amorphous InGaZnO4, O atom (bonded to 1 In, 1 Ga and 2 Zn; 2.64 Å from the defect) at interstitial H (charge -1; as a hydroxyl; nearest metals Ga at 2.3 Å, Ga at 2.4 Å, Zn at 2.4 Å, In at 2.6 Å and Zn at 2.7 Å); LAK on r²SCAN geometries (remark: such values missed their lab check; a learned potential made the glass; it may ionize in a larger cell; metals trap two of the electrons, and in HSE06 such forms are almost never as stable as charge +1; includes a lasting rearrangement of the glass); quadrupole coupling C_Q of ¹⁷O 2.99 MHz